Formula & System & Functional & Remark & Result \\
\hline
adsorbate-free Ru(0001) & C atom (bonded to 3 H and N; one of 4 alike) of intact adsorbed Hf(NEtMe)4, 0.63 nm⁻² coverage & r²SCAN on r²SCAN+rVV10 geometries & - & Bader charge of C (ground state) 0.32 e; Bader charge of C (with the core hole, counting its charge) -0.80 e; adsorbate's gain of Bader electrons with the core hole (which overstates the charge transfer) 0.56; range of the initial-state C 1s shifts over the like atoms (highest less lowest) 0.38 eV \\
amorphous SiO2 with 4.1 OH per nm² & C atom (in C2H6HfO2; bonded to 3 H and O; 3.2 Å above the adsorbate-free surface's top heavy atom) of the adsorbed product of the step O-H* + O-Hf(OMe)3* → (O)2Hf(OMe)2* + MeOH (earlier: Hf(OMe)4 monomer binds at O-H and loses OMe as MeOH), coverage 0.69 per nm² & r²SCAN on r²SCAN+rVV10 geometries & one small patch, and a learned potential made the glass; the surface is metastable, as it has a lower form; the product may have lower forms & Bader charge of C (ground state) 0.56 e; Bader charge of C (with the core hole, counting its charge) -0.51 e; adsorbate's gain of Bader electrons with the core hole (which overstates the charge transfer) 0.13 \\
0.5 ML O(3-fold hollow)/Mo(110)-(2×1) & C atom (bonded to 2 H, C and S) of intact adsorbed EtSH, 0.89 nm⁻² coverage & r²SCAN on r²SCAN+rVV10 geometries & at best metastable, as a reacted form is lower & Bader charge of C (ground state) -0.10 e; Bader charge of C (with the core hole, counting its charge) -1.08 e; adsorbate's gain of Bader electrons with the core hole (which overstates the charge transfer) 0.64 \\
amorphous Al2O3 with 7.2 OH groups/nm² & C atom (bonded to 3 H and Si; one of 3 alike) of intact adsorbed SiMe3F, 0.90 nm⁻² coverage & r²SCAN on r²SCAN+rVV10 geometries & one small patch, and a learned potential made the glass; the surface is metastable, as it has a lower form & Bader charge of C (ground state) -0.75 e; Bader charge of C (with the core hole, counting its charge) -1.41 e; adsorbate's gain of Bader electrons with the core hole (which overstates the charge transfer) 0.06; range of the initial-state C 1s shifts over the like atoms (highest less lowest) 0.40 eV \\
amorphous HfO2 with 6.7 OH groups/nm² & C atom (in C4H10Al; bonded to 3 H and C; one of 2 alike) of the adsorbed product of the step O-H* + AlEt3 → O-AlEt2* + C2H6, 0.84 nm⁻² coverage & r²SCAN on r²SCAN+rVV10 geometries & one small patch, and a learned potential made the glass; the product may have lower forms & Bader charge of C (ground state) 0.00 e; Bader charge of C (with the core hole, counting its charge) -1.06 e; adsorbate's gain of Bader electrons with the core hole (which overstates the charge transfer) 0.06; range of the initial-state C 1s shifts over the like atoms (highest less lowest) 0.31 eV \\